PBEsol run on BaRu2BP (space group I4mm, no. 107), neutral O_i center, supercell size: 25 atoms, reference: pure elements finished: energy of formation = -3.52 eV
r2SCAN+SOC run on Nb5WC3N3 (space group P3m1, no. 156), neutral Vac_N center (site 1 of 3), 48-atom supercell finished: N(E) within ~0.4 eV of EF = 0.350 states/eV per atom
PBEsol run on TiCoNiZn (space group I-4m2, no. 119) finished: heat of formation = -0.40 eV atom⁻¹
SevenNet-l3i5 (machine-learned potential) run on Fe11Si5 (space group Pm-3m, no. 221), Ru_Si center (site 3 of 3), 1 out of 10 finished: substitution energy = 2.30 eV
optPBE-vdW run on TiTaCr4 (space group F-43m, no. 216), neutral Vac_Ti center, supercell size: 24 atoms, reference: pure elements (remark: doubtful: it includes the strain energy of another functional's geometry) finished: energy of formation = 4.59 eV
r2SCAN run on Ti5NbSb2 (space group P-4m2) finished: a = 5.224 Å, unit-cell parameter c = 5.210 Å, calculated density = 6.725 g cm⁻³, mean nearest-neighbour (NN) spacing = 2.680 Å, average distance between Nb and its 14 nearest neighbours = 3.028 Å
PBEsol run on Ca2Y2Au3 (space group R-3m) finished: N(E) within ~0.2 eV of EF = 0.703 states/eV per atom
HSE06 run on SrTiNiAs2 (space group I-4m2, no. 119) finished: elastic stiffness coefficient c44 = 22.21 GPa, ν (Hill average) = 0.317, longitudinal wave speed cL in a polycrystal = 4.411 km/s, polycrystalline transverse sound velocity = 2.282 km/s, elastic-constant Debye temperature TD = 279.1 K
HSE06 run on MgLa2HfO6, (11-20) thin film, ~11 Å thick, outermost O replaced by S finished: theoretical minimum direct band gap = 4.229 eV
GLLB-SC run on InCl3, sheet finished: theoretical bandgap energy = 6.71 eV
r2SCAN run on Hf2TaS3Se3, freestanding sheet (remark: doubtful) finished: WF = 5.01 eV
PBEsol run on delta-Al3Ni2 (space group P-3m1), As substituting for Al (11-fold site), 1 in 18 finished: substitution energy = 0.51 eV
r2SCAN run on Hf6NO (space group R-3, no. 148) finished: N(E) within ~0.2 eV of EF = 0.407 states/eV per atom
DD-r2SCANH run on ordered Cd0.5Zn0.5O (space group Cmmm, no. 65), neutral Vac_O center (next to 2 Zn), 32-atom supercell finished: theoretical maximum bandgap in the neighbourhood of the Fermi energy = 2.448 eV, theoretical energy of the lowest unoccupied state relative to the highest occupied state = 2.448 eV
r2SCAN+SOC run on MgAg2AsS4 (space group I-4), Cd substituting for Ag (site 2 of 2), 1 in 8 finished: N(E) within ~0.4 eV of EF = 0.219 states/eV per atom
HSE06 run on 2H-cuprous aluminate (space group P63/mmc, no. 194), Rh_Cu center, 12.5% Rh doping finished: theoretical maximum bandgap in the neighbourhood of the Fermi energy = 1.157 eV, theoretical energy of the lowest unoccupied state relative to the highest occupied state = 0.800 eV